An ultrathin sheet of PbO (biaxially strained in plane by +1.5%) was studied in TPSS, where its VBM depth below vacuum equals 4.46 eV. Within HSE06@PBE, a sheet of TlGaS2 (remark: doubtful) is found to have a VBM depth below vacuum of 7.10 eV. Within PBEsol+D3, an ultrathin sheet of ordered In₀.₅Ga₀.₅Se (remark: doubtful) is found to have a VBM depth below vacuum of 5.87 eV. An ultrathin sheet of Sb₂S₃ (+2% in-plane uniaxial strain perpendicular to the shortest lattice vector, other dimensions fixed) was studied in DFT (PBEsol), where its VBM depth below vacuum equals 5.40 eV.